Crystal & Space group & Theory & E$_{RPA}$(compound) − E$_{RPA}$(competing phases) [meV/atom] \\
\hline
Zr2N2S & P63/mmc & the RPA on the rivals' mixture (on r2SCAN's orbitals) & -175 \\
orthorhombic BaCuSn$_2$ & Cmcm, no. 63 & the RPA on the rivals' mixture (on r2SCAN's orbitals) & -10 \\
rhombohedral Ba$_3$Sr$_4$O$_7$ & R$\bar{3}$m, no. 166 & the RPA on the rivals' mixture (on r2SCAN's orbitals) & 25 \\
cubic Ca$_2$OsH$_6$ & Fm$\bar{3}$m, no. 225 & the RPA on the rivals' mixture (on r2SCAN's orbitals) & -194 \\
Ti2Nb3B6 & Cmmm & the RPA on the rivals' mixture (on r2SCAN's orbitals) & 19 \\
BeCdGe2P4 & I-4 & the RPA on the rivals' mixture (on r2SCAN's orbitals) & 43 \\
HfTa2B4 & Immm & the RPA on the rivals' mixture (on r2SCAN's orbitals) & 23 \\